DFT results

| crystal | symmetry | method | ΔH_f [eV atom⁻¹] | measured |
|---|---|---|---|---|
| monoclinic SiO2 | P21/c | r²SCAN | -3.01 | SiO2 (alpha quartz, P3121): formation enthalpy -910.94 kJ/mol |
| Ca2TiTaO6 | P21/m | r2SCAN+U | -3.39 | - |
| orthorhombic Nd3NS3 | Pnma | r²SCAN | -2.21 | - |
| monoclinic FeZrCl6 (iron zirconium chloride) | C2/c | r2SCAN+U+rVV10 | -1.76 | - |
| orthorhombic Mg3MnN4 (magnesium manganese nitride) | Pmn21 | r²SCAN | -0.68 | - |
| monoclinic ZrTe3 (zirconium telluride) | P21/m | r2SCAN+rVV10 | -0.83 | - |
| Er2NiAs2 | P63/mmc | r²SCAN | -1.41 | - |
| CuMgP4O12 | C2/c | r²SCAN | -2.28 | - |
| monoclinic Na2Ti4O9 (sodium titanium oxide) | C2/m | r²SCAN | -3.06 | - |
| trigonal Pu2O2S | P-3m1 | r²SCAN | -3.12 | - |
| Ruddlesden-Popper Ru2Ca3O7 | - | r²SCAN | -2.26 | - |
| monoclinic Ba5Cr5O14 (barium chromium oxide) | C2/m | r2SCAN+U | -2.68 | - |
| Ti2GeC MAX phase | P63/mmc | r²SCAN | -0.89 | - |
| K2PdAs2 | Cmcm | r2SCAN+rVV10 | -0.61 | - |
| perovskite CrSmO3 | - | r2SCAN+U | -3.20 | - |
| trigonal HfSeS | P3m1 | r2SCAN+rVV10 | -1.67 | - |
| hexagonal Ta5N6 (tantalum nitride) | P63/mcm | r²SCAN | -1.31 | - |
| vlodavetsite (Ca2Al(SO4)2ClF2·4H2O) | - | r²SCAN | -1.96 | - |
| Rh2O3(II)-type Fe2O3 | Pbcn | r2SCAN+U | -1.65 | Fe2O3 (R-3c): formation enthalpy -1.71 eV/atom (dehydrated at 400 C) |
| triclinic AsTeS2 | P1 | r2SCAN+rVV10 | -0.04 | - |
| triclinic V3S5 (vanadium sulfide) | P-1 | r²SCAN | -1.15 | - |
| NaFeAs | P4/nmm | r²SCAN | -0.41 | - |
| Ag3HfF7 | Cm | r²SCAN | -2.50 | - |
| orthorhombic Sr4TiRuO8 (strontium titanium ruthenium oxide) | Cmmm | r²SCAN | -2.86 | - |